First-principles data

ZrTiFe₂ (#123); PBEsol; density of electronic states g(E) within roughly 0.2 eV on either side of the Fermi level: 0.448 states/eV per atom; mean magnitude of the group velocity on the Fermi surface: 2.826 10⁵ m/s; Hill-averaged shear modulus GH: 73.73 GPa; E_Hill: 195.6 GPa; C11: 341.8 GPa; C12: 99.59 GPa
Zr₂Co₆B (#225); HSE06; density of electronic states g(E) within roughly 0.4 eV on either side of the Fermi level: 0.366 states/eV per atom; electron spin polarization in an energy window around EF: -55.83 %; maximum spin magnetic moment on a single atom: 1.483 μB
Sc₂VAlO₆ (#146), Ge_Al center, on 1 of 4 sublattice sites; r2SCAN; energy of substitution: 4.68 eV
CsY₂TlSe₄ (#187), (112̄0) surface plane, d_slab = 10.3 Å; optPBE-vdW; ionization potential (IP): 4.34 eV
Co₄P₄TeSe₃ (#7); GW (G0W0 from PBEsol); calculated bandgap energy: 1.05 eV
ZrNiCuAl (#216), Pb_Al center, on 1 of 8 sublattice sites; r2SCAN (remark: doubtful); energy of substitution: 1.35 eV
Cd₅S₃SeTe (#44); PBEsol; bulk elastic modulus: 55 GPa
CuIn₂S₂Se₂ (#5); LDA; density of electronic states g(E) within roughly 0.4 eV on either side of the Fermi level: 0.633 states/eV per atom
Zr₃CN (#160); LDA; density of electronic states g(E) within roughly 0.4 eV on either side of the Fermi level: 0.563 states/eV per atom
Sr3ZnPtO6 (R-3c); MS0; calculated width of the largest electronic gap close to EF: 3.162 eV; calculated highest occupied to lowest unoccupied eigenvalue gap: 3.162 eV
La₂AgAl₇ (#115), La_Al× center (site 2 of 5), 40-atom supercell; AM05; density of electronic states g(E) within roughly 0.4 eV on either side of the Fermi level: 0.426 states/eV per atom
La₂CuAl₆Si₄ (#166), (101̄1) surface plane, d_slab = 7.2 Å; HSEsol (remark: doubtful: it includes the strain energy of another functional's geometry); surface formation energy: 1.26 J m⁻²
Mn2Al5 (R-3m), neutral Al vacancy (14-fold site), 28-atom cell; PBEsol; average outward relaxation of the first-neighbor shell around the defect: -0.039 Å; maximum host-atom displacement Δr_max: 0.263 Å
SrCaNI (R3m), neutral Sr-on-Ca antisite, 28-atom cell, from the pure elements; PBEsol; formation energy E_f: 0.20 eV
BiSb3Se6 (P21/m), S substituting for Se (site 4 of 6), 1 in 24; r2SCAN; energy of substitution: -0.07 eV
C40 CrSi₂ (#180), Sn_Cr center, on 1 of 9 sublattice sites; HISS; calculated highest occupied to lowest unoccupied eigenvalue gap: 0.059 eV
HfNi₂ZnAl₄ (#139), Ti_Hf center, on 1 of 4 sublattice sites; HSE06; energy of substitution: 0.15 eV
VO (P4/nmm), (100) surface, 4.2 Å film; r2SCAN+D3(BJ); workfunction: 3.52 eV
Zr₂VSe₆, 2D sheet; r2SCAN; density of electronic states g(E) within roughly 0.4 eV on either side of the Fermi level: 0.325 states/eV per atom; electron spin polarization in an energy window around EF: 78.08 %; maximum spin magnetic moment on a single atom: 1.319 μB
GeSb₂Te₄ (#55), 2D sheet, 1-layer; TASK; ionization potential (IP): 4.09 eV
K₂SCl₆ (#225), Cl_S× center, 36-atom supercell; MS-PBEl; total spin moment ms of the cell: 0.999 μB; maximum spin magnetic moment on a single atom: 0.302 μB
TiPdAu₂ (#59); r2SCAN; lattice parameter along the a axis: 4.734 Å; lattice parameter b: 5.489 Å; c: 4.974 Å; mass density: 14.09 g/cm^3; avg. NN distance rNN: 2.739 Å; separation of the closest pair of atoms: 2.733 Å
MgMnCu2S4 (I-42m); PET-OMat-S (machine-learned potential); enthalpy of formation: -0.61 eV atom⁻¹
Zr3SnO8 (P-43m); DD-r2SCANH; calculated width of the largest electronic gap close to EF: 6.434 eV; calculated highest occupied to lowest unoccupied eigenvalue gap: 6.434 eV
YCu₂Zn₃ (#191); PBEsol; density of electronic states g(E) within roughly 0.4 eV on either side of the Fermi level: 0.456 states/eV per atom
TiMoSe₄, 2D sheet; r2SCAN; density of electronic states g(E) within roughly 0.4 eV on either side of the Fermi level: 0.541 states/eV per atom
Pd2Au (I4/mmm), Zr substituting for Au, 1 in 9; r2SCAN+SOC; density of electronic states g(E) within roughly 0.4 eV on either side of the Fermi level: 0.898 states/eV per atom
NiZr (I4/mmm); PBEsol+DMFT; calculated bandgap energy: 0.00 eV; vs expt.: NiZr (CrB type, Cmcm): band gap = 0 eV (a metal, no gap)
L12 Pt₃Sn (#221), Pb_Sn center, on 1 of 8 sublattice sites; PBEsol; energy of substitution: 1.29 eV
Sc₃BC₃ (#123), (110) surface plane, d_slab = 4.7 Å; PET-OMat-S (machine-learned potential); surface formation energy: 1.09 J m⁻²
MgCdO₂ (#59); PBEsol; calculated bandgap energy: 1.08 eV
Cu₉CoSb₂ (#164); r2SCAN; net magnetic moment μ: 0.18 Bohr magnetons per atom